Calculated properties

We ran PBEsol ΔSCF on r2SCAN geometries on a boron–boron defect pair (BBe–BBe) in wurtzite beryllium oxide [P63mc] (charge 0, atom: B with 3 O at 1.40 to 1.64 Å and 1 B at 1.73 Å, part of the defect) (remark: such values missed their lab check, which had only other elements) and found that its B 1s BE shift referenced to the boron-on-beryllium defect with charge +1 is -3.16 eV.
When the gas-phase reaction SiH2Cl2 + PH3 → PH2SiH2Cl + HCl is calculated with transition-state theory with Eckart tunneling on PBE0-D3(BJ)//ωB97X-D3(BJ) (remark: the same calculation in ωB97M-V missed its lab check on rates), the log10 k at 100 °C (high-pressure limit, k in cm³ molecule⁻¹ s⁻¹) is -30.7, the log10 k at 200 °C (high-pressure limit, k in cm³ molecule⁻¹ s⁻¹) is -26.9, the log10 k at 300 °C (high-pressure limit, k in cm³ molecule⁻¹ s⁻¹) is -24.4 and the log10 k at 400 °C (high-pressure limit, k in cm³ molecule⁻¹ s⁻¹) is -22.6.